DFT results

DFT (r2SCAN) run on amorphous oxide of In and Ga in the atomic ratio 1:1, O atom (bonded to 2 In and 1 Ga; 3.41 Å from the defect) at an O vacancy with one H 3.3 Å away (charge -1; as H on metal; the missing O was bonded to 1 In and 2 Ga; the metals nearest to the vacant site are In at 1.5 Å, Ga at 1.7 Å, Ga at 2.7 Å, Ga at 3.5 Å and In at 3.7 Å) (remark: such values missed their lab check; a learned potential made the glass; metals trap two of the electrons, and in HSE06 such forms are almost never as stable as charge +1) finished: oxygen-17 quadrupolar coupling C_Q = 5.42 MHz, EFG asymmetry parameter η = 0.43
r²SCAN on HSE06 geometries run on low quartz (SiO2), S–Cu complex (S_O–Cu_i), charge 0, spin 1/2, about C1 symmetry, nucleus: S with 2 Si at 2.04 to 2.42 Å and 1 Cu at 2.22 Å, part of the defect, 2.22 Å from the atom with the most spin (remark: this charge is never the stable one) finished: C_Q(³³S) = 14.8 MHz, spin density integrated over the atom's Voronoi cell = 0.233 electrons
r²SCAN ΔSCF on r²SCAN+rVV10 geometries run on bare Mo(110) surface, C atom (bonded to H, 2 C and Ru, and to Mo of the surface) of intact adsorbed (2,4-dimethylpentadienyl)(ethylcyclopentadienyl)ruthenium, coverage 0.89 × 10¹⁴ cm⁻² (remark: not checked against measurements; partly dissociated, with a bond stretched by over 18%) finished: core-level C 1s binding-energy shift (relative to C bonded to H, 2 C and Ru in gaseous Ru(EtCp)(dmpd), 1.42, 1.43 and 2.20 Å from its heavy neighbours, after adding the adsorbate-free surface's work function) = -0.39 eV, initial-state part of the C 1s shift (relative to C bonded to H, 2 C and Ru in gaseous Ru(EtCp)(dmpd), 1.42, 1.43 and 2.20 Å from its heavy neighbours, after adding the adsorbate-free surface's work function) = 1.90 eV, final-state (screening) part of the C 1s shift (relative to C bonded to H, 2 C and Ru in gaseous Ru(EtCp)(dmpd), 1.42, 1.43 and 2.20 Å from its heavy neighbours, after adding the adsorbate-free surface's work function) = -2.29 eV
DFT (r2SCAN) run on Nb in Im-3m, in shear on (110) along [1-10], other stresses relaxed finished: true shear stress τ at γ = 1.4% = 0.83 GPa, true shear stress τ at γ = 3.5% = 1.98 GPa
harmonic transition-state theory on rev-vdW-DF2 run on the reaction HI* → H* + I* on Ru(0001) precovered with 1.9 chd per nm², 1.59 nm² cell, chd: 1,3-cyclohexadiene (remark: this method missed its lab check on clean surfaces' barriers; any barrier to entering the layer is left out; the saddle is mainly another motion than the bond's breaking) finished: log₁₀ of the reaction probability per gas-surface collision at 300 °C, without blocking by the layer = 0.0
rev-vdW-DF2 run on SiH2I(ads) on (Co,Si)-terminated CoSi(100) with I preadsorbed at 5.1 nm⁻², periodic surface cell of 1.17 square nanometres (remark: the search may have missed a lower arrangement of the layer) finished: net Bader charge of the adsorbate = 0.05 e, change in work function due to adsorption = -0.14 eV, highest unscaled harmonic adsorbate frequency ω_max = 2094 1/cm
TASK run on oxygen interstitial close to the amorphous HfO2/amorphous InGaZnO4 interface, 0.8 Å into the amorphous InGaZnO4 from interface 2, bonded to 1 Hf + 1 In + 1 O at charge +1, bonded to 1 Ga + 2 Hf at charge -2 (remark: one site in one model; includes a wider rearrangement of the stack; the defect moves or rebonds away from this site; its depth differs with its charge; the same calculation in HSE06 missed its lab check) finished: disproportionation energy U_eff for 2 D^q → D^(q+1) + D^(q−1), q = 0 = 1.79 eV
HSE06 on r²SCAN geometries run on amorphous oxide of Ga and Zn in the atomic ratio 1:1, H atom (of a hydroxyl; nearest O at 0.979 and 1.90 Å; its O has Zn at 1.96 Å (which has 4 O), Zn at 2.04 Å (4 O), Zn at 2.12 Å (4 O)) at interstitial H (charge +1; as a hydroxyl; nearest metals Zn at 2.4 Å, Zn at 2.4 Å, Zn at 2.6 Å, Ga at 2.7 Å and Zn at 2.7 Å) (remark: such values missed their lab check, which had only other elements; a learned potential made the glass; includes a lasting rearrangement of the glass) finished: nuclear quadrupole coupling constant C_Q of ²H = 0.252 MHz, EFG asymmetry parameter η = 0.06
RPBE//r²SCAN+rVV10 run on O adsorbed on clean cubic TaN(100), coverage 20.8 nm⁻², reaction O(g) → O(surface), in-plane supercell area: 0.77 nm2 (remark: not checked against measurements; a rebuilt layer, which a real surface needn't reach; r2SCAN+rVV10's magnetism here may be an artefact; the slab may be too thin; the starting surface has a lower form) finished: mean reaction energy between zero coverage and this coverage = -6.77 eV
r²SCAN ΔSCF on r²SCAN+rVV10 geometries run on clean monoclinic HfO2(-111) surface, surface Hf atom (bonded to 6 O, and to O of the adsorbate; 1.3 Å below the adsorbate-free surface's top heavy atom) beside intact adsorbed CF3COOH, coverage 0.76 × 10¹⁴ cm⁻² (remark: its lab check passed, but had no case like this; its calibration, in a metal, may not carry over; at best metastable, as a reacted form is lower; a bond of the surface opens; less sure for a transition metal in a compound) finished: Hf 4f7/2 core-level binding energy (CLBE, from the surface's pre-adsorption vacuum level, aligned to one measured peak) = 21.72 eV
r²SCAN on r²SCAN+rVV10 geometries run on hydroxylated anatase TiO2(001) at a terminal OH coverage of 4.7 nm⁻², C atom (in C6H18N3Zr; bonded to 3 H and N; one of 6 alike) of the adsorbed product of the step O-H* + Zr(NMe2)4 → O-Zr(NMe2)3* + HNMe2, coverage 0.78 × 10¹⁴ cm⁻² (remark: the real surface's full reconstruction is left out; the product may have lower forms) finished: Q_Bader of C (ground state) = 0.28 e, Bader charge of C with the core hole (hole charge included) = -0.78 e, gain in QTAIM electron population of the adsorbate due to the core hole (exaggerates the charge transfer) = 0.20, difference between the highest and lowest initial-state C 1s shifts of like atoms = 0.35 eV
DFT-PBEsol run on bare Ir(111), band of the antisymmetric N-C stretch of CH3 bonded to N (mixed with the rock of CH3 bonded to N; the 3rd highest in wavenumber of 3 such; 3 modes per cell) at the reacting site after the step Ti(NMe2)4 → Ti(NMe2)3* + NMe2*, 1.0 nm² cell (remark: such values missed their lab check in r2SCAN+rVV10; the product may have lower forms) finished: intensity-weighted ⟨ν̃_harm⟩ = 999 1/cm